Simulation summary

Compound & Space group & Theory & Remark & E_form [eV/atom] \\
\hline
K2AlInTe4 & I-42m & PBEsol & - & -0.7 \\
trigonal MoTiN2 & P312 & HSE06 & - & -1.0 \\
trigonal Ti5ZrC6 & P-3m1 & PBEsol+SOC & doubtful: it includes the strain energy of another functional's geometry & -0.9 \\
tetragonal Cs2SbOCl5 & I4mm & PBEsol & - & -1.4 \\